DFT results

## rhombohedral NdOF(0001), 6.5 Å thin film
r2SCAN+SOC results
largest local magnetic moment (spin contribution): 2.677 μB
highest atom-resolved orbital moment mL in absolute value: 0.520 μB